formula & symmetry & system & theory & result \\
\hline
Cd₃SeTe₂ & I4̄m2 & - & HSE06@PBE & theoretical band gap 1.29 eV \\
Ag₃In₃Sb₂ & Pmm2 & at 4 GPa & PBE & lattice constant a 4.417 Å; lattice constant b 6.064 Å; lattice constant c 6.768 Å; density 8.349 g/cm³; mean distance to the nearest neighbour 2.923 Å; mean distance from the Sb site to its 10 nearest neighbours 3.201 Å \\